{"compound": "PdTi4N3", "space_group": "P63/mmc", "method": "DFT-r2SCAN", "volume [Å³ per atom]": 11.1}
{"compound": "BaZnBi2", "space_group": "I4/mmm", "method": "DFT-r2SCAN", "volume [Å³ per atom]": 32.4}
{"compound": "Ga₃AlN₄", "space_group": "I4̄2m, #121", "method": "DFT-r2SCAN", "volume [Å³ per atom]": 11.1}
{"compound": "NiZnAl4", "space_group": "P4/mcc", "method": "DFT-r2SCAN", "volume [Å³ per atom]": 14.7}
{"compound": "Sr₆NiIn₂", "space_group": "P6̄2m, #189", "method": "DFT-PBEsol", "volume [Å³ per atom]": 35.5}
{"compound": "BaLaSn₂O₆", "space_group": "R32, #155", "method": "r2SCAN+rVV10", "volume [Å³ per atom]": 14.5}
{"compound": "SmMoO₃", "space_group": "Cmcm, #63", "method": "r2SCAN+U", "volume [Å³ per atom]": 12.5}
{"compound": "CsPrMgCd₂S₅", "space_group": "P3m1, #156", "method": "DFT-r2SCAN", "volume [Å³ per atom]": 27.5}